When CaPdCuAl [R3m, no. 160] is calculated with r2SCAN, the Pd quadrupolar coupling magnitude is 143 MHz, the frequency of the uppermost Pd NQR line is 42.9 MHz, the copper electric field gradient (V$_{zz}$) is 6.32 ×10²¹ V/m², the Cu-site field-gradient asymmetry parameter is 0.00, the Cu quadrupolar coupling magnitude is 33.6 MHz and the frequency of the uppermost Cu NQR line is 16.8 MHz.

We ran r²SCAN+rVV10 on RbKSnSeS$_{2}$ [P-1, no. 2] and found that its K quadrupolar coupling magnitude is 1.05 MHz, its frequency of the uppermost K NQR line is 0.524 MHz, its tin electric field gradient (V$_{zz}$) is -13.0 ×10²¹ V/m², its Sn-site field-gradient asymmetry parameter is 1, its selenium electric field gradient (V$_{zz}$) is 38.6 ×10²¹ V/m² and its Se-site field-gradient asymmetry parameter is 0.06.

When HfCo$_{2}$RuB [P4/mmm, no. 123] is calculated with r2SCAN, the Co quadrupolar coupling magnitude is 41.3 MHz, the frequency of the uppermost Co NQR line is 8.83 MHz, the ruthenium electric field gradient (V$_{zz}$) is -8.39 ×10²¹ V/m², the Ru-site field-gradient asymmetry parameter is 0.00, the Ru quadrupolar coupling magnitude is 93.3 MHz and the frequency of the uppermost Ru NQR line is 28.0 MHz.

When Sr$_{4}$BiS$_{2}$ [Cmcm, no. 63] is calculated with r²SCAN+rVV10, the S quadrupolar coupling magnitude is 2.33 MHz and the frequency of the uppermost S NQR line is 1.20 MHz.

We ran r2SCAN on CuAlW2O8 [P2/c] and found that its Al quadrupolar coupling magnitude is 3.88 MHz, its frequency of the uppermost Al NQR line is 1.11 MHz, its tungsten electric field gradient (V$_{zz}$) is 13.9 ×10²¹ V/m² and its W-site field-gradient asymmetry parameter is 0.47.

When InAlMoO$_{6}$ [P4$_{2}$nm, no. 102] is calculated with r2SCAN, the Al quadrupolar coupling magnitude is 1.63 MHz, the frequency of the uppermost Al NQR line is 0.436 MHz, the molybdenum electric field gradient (V$_{zz}$) is -1.68 ×10²¹ V/m², the Mo-site field-gradient asymmetry parameter is 0.06, the Mo quadrupolar coupling magnitude is 0.893 MHz and the frequency of the uppermost Mo NQR line is 0.268 MHz.

We ran r2SCAN on KBaGdWO$_{6}$ [F-43m, no. 216] and found that its O quadrupolar coupling magnitude is 0.813 MHz and its frequency of the uppermost O NQR line is 0.240 MHz.

When ordered Mg$_{0.5}$Zn$_{0.5}$Ru [P4mm, no. 99] is calculated with r2SCAN, the Zn quadrupolar coupling magnitude is 7.34 MHz and the frequency of the uppermost Zn NQR line is 2.20 MHz.

We ran r²SCAN+U on Cr$_{2}$ZrO$_{7}$ [Pnnm, no. 58] and found that its Zr quadrupolar coupling magnitude is 2.11 MHz and its frequency of the uppermost Zr NQR line is 0.588 MHz.

We ran r²SCAN+rVV10 on BaSrGaGeN [P21/m] and found that its N quadrupolar coupling magnitude is 1.17 MHz and its frequency of the uppermost N NQR line is 1.08 MHz.

When BiAlSbO$_{6}$ [P-31c, no. 163] is calculated with r2SCAN, the Al quadrupolar coupling magnitude is 2.32 MHz, the frequency of the uppermost Al NQR line is 0.695 MHz, the antimony electric field gradient (V$_{zz}$) is 6.29 ×10²¹ V/m², the Sb-site field-gradient asymmetry parameter is 0.00, the Sb quadrupolar coupling magnitude is 82.5 MHz and the frequency of the uppermost Sb NQR line is 24.8 MHz.

We ran r2SCAN on ZrRuAs [Pnma, no. 62] and found that its Ru quadrupolar coupling magnitude is 43.5 MHz, its frequency of the uppermost Ru NQR line is 13.0 MHz, its arsenic electric field gradient (V$_{zz}$) is 1.36 ×10²¹ V/m², its As-site field-gradient asymmetry parameter is 0.18, its As quadrupolar coupling magnitude is 10.3 MHz and its frequency of the uppermost As NQR line is 5.15 MHz.